face-centered cubic ruthenium, (111) surface plane, thickness t = 10.9 Å
functional: PBEsol
surface energy: 2.72 J/m²

silver sulfide in Cmcm, #63, (010) surface plane, thickness t = 13.9 Å
functional: PBEsol
surface energy: 0.24 J/m²

L10 CoNi in P4/mmm, #123, (110) surface plane, thickness t = 6.9 Å
functional: LDA
remark: doubtful: it includes the strain energy of another functional's geometry
surface energy: 3.05 J/m²

TiNiSi2 in Pmmn, (001) surface, 14.5 Å film
functional: PET-OMat-S (machine-learned potential)
surface energy: 0.98 J/m²

double perovskite barium yttrium tantalate in Fm-3m, #225, (110) surface plane, thickness t = 6.0 Å
functional: PET-OMat-S (machine-learned potential)
surface energy: 1.17 J/m²

TiMoN2 in P-6m2, #187, (11-20) surface plane, thickness t = 5.7 Å
functional: PBE
remark: doubtful: it includes the strain energy of another functional's geometry
surface energy: 2.21 J/m²

silver in Fm-3m, #225, (001) surface plane, thickness t = 6.1 Å
functional: MEAM (force field)
surface energy: 0.97 J/m²
observed: Ag (Fm-3m): mean surface energy = 1.13 J/m² (solid-vapor)

TiVSi4 in P2/c, #13, (001) surface plane, thickness t = 8.1 Å
functional: PET-OMat-S (machine-learned potential)
surface energy: 2.32 J/m²

RhNiAs in P4/nmm, (100) surface, 3.6 Å film
functional: MACE-MPA-0 (machine-learned potential)
surface energy: 1.29 J/m²

Pb2MgSeTe2 in I4mm, #107, (110) surface plane, thickness t = 6.3 Å
functional: PET-OMat-S (machine-learned potential)
surface energy: 0.10 J/m²

BaHfO2 in R3m, #160, (11-20) surface plane, thickness t = 7.3 Å
functional: SevenNet-0 (machine-learned potential)
surface energy: -0.06 J/m²

W3Mo in Cmmm, (010) surface, 4.4 Å film
functional: EAM (force field)
surface energy: 2.46 J/m²